Within ωB97M-V//ωB97X-D3(BJ), the gas-phase dissociation CF3CH=CHF⁺ → CF3CHCH⁺ + F (parent molecule: (E)-1,3,3,3-tetrafluoropropene) (remark: not checked against measurements) is found to have a dissociation energy at 0 K of 3.84 eV.
Within ωB97M-V//ωB97X-D3(BJ), the gas-phase dissociation GaCl2(OSiMe3)⁺ → GaCl(OSiMe3)⁺ (rearranged) + Cl (remark: not checked against measurements) is found to have a dissociation energy at 0 K of 0.90 eV.
Within ωB97M-V//ωB97X-D3(BJ), the gas-phase dissociation LaCl2(OMe)⁻ → LaCl(OMe)⁻ + Cl (remark: not checked against measurements) is found to have a dissociation energy at 0 K of 5.39 eV.
Within ωB97M-V//ωB97X-D3(BJ), HfF(NH<sub>3</sub>)⁻(g) → HfF⁻(g) + NH<sub>3</sub>(g) (remark: not checked against measurements; a ground state's spin is unsure; more diffuse functions might bind the anion more) is found to have a dissociation energy at 0 K of 0.88 eV.
Br loss from SiFBrI2⁺ to give SiFI2⁺ in the gas phase was studied in ωB97M-V//ωB97X-D3(BJ) (remark: not checked against measurements), where its dissociation energy at 0 K equals 1.75 eV.
the breakup of the free negative ion CF<sub>2</sub>I<sub>2</sub>⁻ into CF<sub>2</sub>I and I⁻ fragments was studied in ωB97M-V//ωB97X-D3(BJ) (remark: not checked against measurements), where its dissociation energy at 0 K equals 0.72 eV.
CO elimination from gaseous RhBr(CO)<sub>2</sub>⁺ yielding RhBr(CO)⁺ was studied in ωB97M-V//ωB97X-D3(BJ) (remark: not checked against measurements), where its dissociation energy at 0 K equals 1.53 eV.
the gas-phase dissociation GaMe(dmae)⁺ → Ga(dmae)⁺ + CH3 (dmae: 2-dimethylaminoethoxo) was studied in ωB97M-V//ωB97X-D3(BJ) (remark: not checked against measurements), where its dissociation energy at 0 K equals 3.53 eV.
the gas-phase dissociation WOF⁺ → WF⁺ + O was studied in ωB97M-V//ωB97X-D3(BJ) (remark: not checked against measurements), where its dissociation energy at 0 K equals 6.81 eV.
Within ωB97M-V//ωB97X-D3(BJ), the gas-phase dissociation MoCp2⁺ → MoCp⁺ + Cp (remark: not checked against measurements) is found to have a dissociation energy at 0 K of 5.32 eV.
cleavage of free GeHF⁺ into GeH and F with the charge retained on the F fragment was studied in ωB97M-V//ωB97X-D3(BJ) (remark: not checked against measurements), where its dissociation energy at 0 K equals 12.97 eV.
Within ωB97M-V//ωB97X-D3(BJ), the gas-phase dissociation GaF3(CO)⁺ (in loosely held pieces) → GaF3⁺ + CO (remark: not checked against measurements; unsure, as CCSD(T) disagrees; DFT may falsely share the charge between the ion's pieces) is found to have a dissociation energy at 0 K of 1.89 eV.